Simulation summary

According to r2SCAN+SOC, the (100) surface plane of Y₅PtS₄ [I4/mmm, #139] (film 7.8 angstroms in thickness) has a density of electronic states g(E) within roughly 0.2 eV on either side of the Fermi level of 0.580 states/eV per atom.
According to rev-vdW-DF2, the (110) surface plane of Mg₃RhCu₂ [P4/mmm, #123] (film 11.1 angstroms in thickness) (remark: doubtful) has a density of electronic states g(E) within roughly 0.2 eV on either side of the Fermi level of 0.483 states/eV per atom.
At the SG4 level, Y3CoTe [P21/m] shows a density of electronic states g(E) within roughly 0.2 eV on either side of the Fermi level of 0.762 states/eV per atom.
According to rev-vdW-DF2, a 2D sheet of 1T-titanium ditelluride (3L) has a density of electronic states g(E) within roughly 0.2 eV on either side of the Fermi level of 0.496 states/eV per atom.
According to DFT-PBEsol, Y6AlTe2 [P-62m] has a density of electronic states g(E) within roughly 0.2 eV on either side of the Fermi level of 1.652 states/eV per atom, a GH of 29.05 GPa, an E_VRH of 74.89 GPa, an elastic stiffness c11 of 96.58 GPa, an elastic stiffness c12 of 48.21 GPa and an elastic stiffness c13 of 44.80 GPa.
At the DFT-PBEsol level, the (001) surface of TlNiO3 [Pnma] (7.8 Å film) shows a density of electronic states g(E) within roughly 0.2 eV on either side of the Fermi level of 0.369 states/eV per atom, a spin polarisation in the vicinity of the Fermi level of -15.62 % and a largest local spin magnetic moment μ_spin of 0.559 μ_B.
According to GAM, Y₅Au₄Al [P4/mmm, #123] has a density of electronic states g(E) within roughly 0.2 eV on either side of the Fermi level of 0.776 states/eV per atom.
According to DFT-PBEsol, the (112̄0) surface plane of Ir₃Zn [P6̄m2, #187] (film 5.4 angstroms in thickness) has a density of electronic states g(E) within roughly 0.2 eV on either side of the Fermi level of 1.249 states/eV per atom.